## ordered W0.875Mo0.125 in No. 115
PBEsol+SOC results
remark: doubtful: it includes the strain energy of another functional's geometry
enthalpy of formation: 0.10 eV atom⁻¹

## GaAl2B3Sb6 in P3m1
AM05 results
enthalpy of formation: 0.33 eV atom⁻¹

## VZrMo2Se8 in No. 164
PBE+rVV10L results
remark: doubtful: it includes the strain energy of another functional's geometry
enthalpy of formation: -0.66 eV atom⁻¹

## PbMgSSe in No. 156
PBEsol results
enthalpy of formation: -0.76 eV atom⁻¹